DFT results

## CoPtGe₂ (Pmn2₁, orthorhombic)
DFT-r2SCAN results
calculated E_gap: 0.0 eV

## TbCuAuAs₂ (P3m1, trigonal)
DFT-r2SCAN results
remark: 4f levels left out
calculated E_gap: 0.0 eV

## BaBiSbO₆ (P312, trigonal)
DFT-HSE06 results
calculated E_gap: 3.4 eV

## PdSe (P42/mbc)
DFT-HSE06 results
calculated E_gap: 0.9 eV
lab value: PdSe (P42/m): band gap = 0.2 eV (thermal gap)

## Na₂LiBiO₄ (P2/c, monoclinic)
an optimally tuned hybrid with spin-orbit coupling results
calculated E_gap: 3.4 eV

## Nd(OH)3 (P63/m)
DFT-HSE06 results
remark: 4f levels left out
calculated E_gap: 5.5 eV

## BaO (P4/nmm, tetragonal)
r2SCAN+rVV10 results
calculated E_gap: 3.9 eV
lab value: BaO (rocksalt, Fm-3m): band gap = 4.0 eV

## Rb3BiO3 (P213)
DFT-HSE06 results
calculated E_gap: 4.4 eV